When gaseous Li(OAc) (name: (acetato)lithium) is calculated with ωB97M-V//ωB97X-D3(BJ), the change in the cation's energy on relaxing from the neutral's geometry is -0.89 eV. When an In atom (with a share of the trapped electrons; neighbours O at 2.18, 2.18, 2.25, 2.38 and 2.52 Å; nearest metal Zn at 3.23 Å; 5.09 Å from the defect) at interstitial H (charge -1; as a hydroxyl; nearest metals Ga at 2.5 Å, In at 2.8 Å, Zn at 2.8 Å, Zn at 3.2 Å and Ga at 3.3 Å) in a-In–Ga–Zn–O with cation ratio In:Ga:Zn = 3:1:2 is calculated with HSE06 on r²SCAN geometries (remark: such values missed their lab check, which had only other elements; a learned potential made the glass; it may ionize in a larger cell; metals trap two of the electrons, and in HSE06 such forms are almost never as stable as charge +1; the sign means little, as η is near 1), the quadrupole coupling C_Q of ¹¹⁵In is -176 MHz and the field-gradient asymmetry η is 0.88. When the (Te_Si–Hᵢ) defect complex in Si (charge +1, C3v symmetry, local vibrational mode: the highest of 2, mainly a stretch of Si-H) is calculated with r2SCAN meta-GGA, the harmonic wavenumber is 1946 cm-1, the harmonic wavenumber (64-site cell, one k-point) is 1915 cm-1, the harmonic wavenumber (D in place of the defect's H) is 1395 cm-1 and the harmonic wavenumber (³⁰Si in place of ²⁸Si at a Si 1.52 Å from the defect's H) is 1944 cm-1. When a free-standing (101) film of 4 cation layers cut from anatase (I41/amd) TiO2 (2×1 cell, with 1 × (O replaced by 2 F) on each face per 39 Å² cell) is calculated with r²SCAN+rVV10 (remark: not checked against measurements; the k-mesh can miss a band edge), the ionisation energy (mean of both faces) is 8.83 eV, the electron affinity (mean of both faces) is 6.03 eV and the computed band gap (counting any surface states) is 2.79 eV. When a neutral C atom interacting with a neutral Sc atom in vacuum (lowest electronic state found, relative to the separate atoms) is calculated with scalar-relativistic Hartree-Fock (remark: not checked against measurements), the interaction energy (0.35 Å apart) is 833.9 eV, the interaction energy (0.4 Å apart) is 602.8 eV, the interaction energy (0.45 Å apart) is 451.0 eV, the interaction energy (0.5 Å apart) is 344.5 eV, the interaction energy (0.6 Å apart) is 200.6 eV and the interaction energy (0.7 Å apart) is 113.8 eV. When a freestanding (001)-oriented HfO₂ thin film 6 cation layers thick, cut from the ferroelectric orthorhombic Pca2_1 phase (polar axis c, 1×2 cell, with 3 × (OH⁻ added on the positive face and H⁺ added on the negative face) per 52 Å² cell) is calculated with r²SCAN+rVV10 (remark: not checked against measurements), the effective coordination number in cation layer 1 (counted from the polarization's positive face) is 5.8, the effective coordination number in cation layer 2 (counted from the polarization's positive face) is 6.7, the effective coordination number in cation layer 3 (counted from the polarization's positive face) is 6.7, the effective coordination number in cation layer 4 (counted from the polarization's positive face) is 6.7, the effective coordination number in cation layer 5 (counted from the polarization's positive face) is 6.6 and the effective coordination number in cation layer 6 (counted from the polarization's positive face) is 5.8. We ran optB88-vdW//PBE0-D3(BJ) on the gas-phase reaction Al(C2H5)2I → AlH(C2H5)I + C2H4 (remark: the same calculation in ωB97M-V missed its lab check) and found that its reaction enthalpy at 298 K is 115.5 kJ/mol. When the gas-phase ion-pair formation e⁻ + SiCpF2 → SiCpF⁺ + F⁻ + e⁻ is calculated with r²SCAN-D4//ωB97X-D3(BJ) (remark: not checked against measurements), the thermochemical threshold energy at 0 K is 9.23 eV. When the (Si_Al–Hᵢ) defect complex in α-Al₂O₃ (space group R-3c) (charge 0, C1 symmetry, local vibrational mode: the 2nd highest of 3, a bend or wag of H across its bond to Si) is calculated with r2SCAN meta-GGA (remark: the structure may be metastable in r2SCAN), the harmonic wavenumber is 1197 cm-1 and the harmonic wavenumber (³⁰Si in place of ²⁸Si at the defect's Si) is 1196 cm-1. We ran HSE06 on r²SCAN geometries on an O atom (bonded to 2 In and 1 Ga; 3.19 Å from the defect) at interstitial H (charge -1; as H on metal; nearest metals In at 1.9 Å, In at 2.0 Å, Ga at 3.2 Å, Ga at 3.3 Å and In at 3.3 Å) in amorphous In-Ga-Zn oxide (In:Ga:Zn = 2:1:1) (remark: such values missed their lab check; a learned potential made the glass; usually not the lowest form at this charge) and found that its quadrupole coupling C_Q of ¹⁷O is 6.20 MHz. We ran HSE06 on r²SCAN geometries on an In atom (neighbours O at 2.08, 2.11, 2.12, 2.23 and 2.23 Å; nearest metal Zn at 2.92 Å; 4.81 Å from the defect) at an O vacancy (charge +1; the missing O was bonded to 2 In, 1 Ga and 1 Zn; nearest metals Ga at 1.8 Å, In at 2.0 Å, Zn at 2.4 Å, In at 2.7 Å and In at 3.6 Å) in amorphous In-Ga-Zn oxide (In:Ga:Zn = 5:1:6) (remark: not checked against measurements; a learned potential made the glass; this method's Ga and In couplings were 30 to 70% too small in two measured radicals; the isotropic part lacks core polarization; this form is never the stable one in HSE06) and found that its isotropic ¹¹⁵In hyperfine coupling is 62.6 MHz, its principal ¹¹⁵In hyperfine value (smallest in size) is 59.2 MHz, its principal ¹¹⁵In hyperfine value (middle in size) is 59.5 MHz and its principal ¹¹⁵In hyperfine value (largest in size) is 69.0 MHz. When TaN (space group P-6m2) (WC-type structure, under a constant hydrostatic pressure of 4 GPa, in tension along [0001], other stresses relaxed, stress and strain counted from the hydrostatic state) is calculated with r2SCAN meta-GGA, the transverse strain (along [2-1-10], at 1% tensile strain) is -0.2 %, the transverse strain (along [2-1-10], at 2.5% tensile strain) is -0.4 %, the transverse strain (along [2-1-10], at 5% tensile strain) is -0.8 %, the transverse strain (along [2-1-10], at 7.5% tensile strain) is -1.1 %, the transverse strain (along [2-1-10], at 10% tensile strain) is -1.3 % and the transverse strain (along [2-1-10], at 12.5% tensile strain) is -1.6 %. When a Si atom (in a molecule with no bond to the surface; bonded to 2 H and 2 N) of intact adsorbed SiH2(NEt2)2 on amorphous SiO₂ bearing 4.1 OH groups per square nanometer (coverage 0.69 per nm²) is calculated with r²SCAN ΔSCF on r²SCAN+rVV10 geometries (remark: not checked against measurements; one small patch, and a learned potential made the glass; the surface is metastable, as it has a lower form), the core-level Si 2p3/2 binding-energy shift (relative to Si bonded to 2 H and 2 N in gaseous SiH2(NEt2)2) is 0.19 eV, the initial-state part of the Si 2p3/2 shift (relative to Si bonded to 2 H and 2 N in gaseous SiH2(NEt2)2) is 0.97 eV and the final-state (screening) part of the Si 2p3/2 shift (relative to Si bonded to 2 H and 2 N in gaseous SiH2(NEt2)2) is -0.78 eV. We ran PBE0-D3(BJ) on the gas-phase reaction InMe2(NMe2) → InMe(NMe2) + Me and found that its In-C distance to the leaving ligand in the reactant is 2.149 Å, its total Wiberg-Mayer bond order to the leaving ligand is 0.86, its relaxed force constant of the bond that breaks is 194 N/m, its Bader charge on the leaving ligand in the reactant is -0.38 e and its electronic dissociation energy to unrelaxed fragments is 308 kJ/mol. We ran PBE0-D3(BJ)//ωB97X-D3(BJ) on an intermediate of the gas-phase ligand exchange Ga(C2H5)3 + Al(CH3)3 → Ga(C2H5)2(CH3) + Al(C2H5)(CH3)2 (singlet, with both the old and the new bonds) (remark: not checked against measurements) and found that its enthalpy at 298 K relative to the separated reactants is -67.7 kJ/mol. When gaseous GeHI (name: iodogermylene) is calculated with binary-encounter-Bethe (BEB) theory on Hartree-Fock orbitals with an ωB97M-V threshold (remark: not checked against measurements), the total electron-impact ionization cross section at 70 eV is 9.56 Å², the total electron-impact ionization cross section at 100 eV is 8.61 Å², the total electron-impact ionization cross section at 200 eV is 6.12 Å², the total electron-impact ionization cross section at 500 eV is 3.30 Å² and the total electron-impact ionization cross section at 1000 eV is 1.93 Å². We ran HISS on near-interfacial V_O in an amorphous HfO₂/InGaZn₄O₇ bilayer, both layers amorphous (0.6 Å into the amorphous InGaZn4O7 from interface 1, at a site bonded to 1 Ga + 1 Hf + 1 Zn) (remark: one site in one model; a metastable level in HSE06; the glass itself may hold the carrier; not converged with the cell's size; the same calculation in HSE06 missed its lab check) and found that its transition level above valence band of amorphous InGaZn4O7 (+1/0) is 3.15 eV. When an O atom (bonded to 3 Al at 1.84 to 1.92 Å and 1 Hf at 2.53 Å; 1.3 Å into the amorphous Al2O3 from the interface) in a stack of amorphous HfO₂ on an amorphous Al₂O₃ substrate is calculated with HSE06 ΔSCF (remark: atoms' shifts narrowly missed their lab check; one small model of the interface; the band offset between the layers probably has the wrong sign), the core-level O 1s binding-energy shift (relative to the mean line inside the amorphous HfO2) is 0.83 eV. When the etch step (*N)2(*NH)Si(SH) + H2O(g) → (*N)2(*NH)Si(OH) + H2S(g) (H2O replacing SH) on β-Si₃N₄(0001) surface with 6.0 NH₂ groups and 6.0 NH groups per nm² (1.50 nm² cell) is calculated with r²SCAN+rVV10, the Si-O distance at the transition state (a bond that the reaction forms) is 1.86 Å, the S-H distance at the transition state (a bond that the reaction forms) is 2.20 Å, the O-H distance at the transition state (a bond that the reaction breaks) is 0.97 Å and the Si-S distance at the transition state (a bond that the reaction breaks) is 2.69 Å. We ran scalar-relativistic r²SCAN on a neutral Y atom interacting with a neutral Cs atom in vacuum (lowest electronic state found, the interaction energy over the bare nuclei's repulsion) (remark: not checked against measurements) and found that its screening function (1.4 Å apart) is 0.00306, its screening function (1.5 Å apart) is 0.00232, its screening function (1.6 Å apart) is 0.00176, its screening function (1.8 Å apart) is 0.00101, its screening function (2 Å apart) is 0.000567 and its screening function (2.2 Å apart) is 0.000302. We ran DD-PBE0 on HSE06 geometries on B on Si's site in HfSiO4 (space group I41/amd) (charge 0, spin 1/2, about Cs symmetry, nucleus: Hf with 8 O at 2.08 to 2.37 Å, 2.37 Å from the atom with the most spin) and found that its net spin on the atom (in its Voronoi cell) is -0.009 electrons. We ran PBE0-D3(BJ)//ωB97X-D3(BJ) on the gas-phase dissociation EtCHO → CH3CH2CO + H (parent molecule: propanal) (remark: not checked against measurements) and found that its bond dissociation energy at 0 K is 3.66 eV. We ran transition-state theory on PBE0-D3(BJ)//ωB97M-V with Lindemann falloff on the gas-phase reaction SiI(CH3)3 → Si(CH2)(CH3)2 + HI (remark: the same calculation in ωB97M-V missed its lab check on main-group rates; the saddle lies below the separated products) and found that its log10 of the rate constant in s⁻¹ (300 °C, in 100 Pa of N2) is -11.7. We ran r²SCAN+rVV10 on pyridine adsorbed on Ru(0001), with a quarter layer of O in hcp hollows (2×2) (coverage 0.99 per nm², intact) and found that its net Bader charge on the adsorbate is 0.09 e and its work function change on adsorption is -1.43 eV.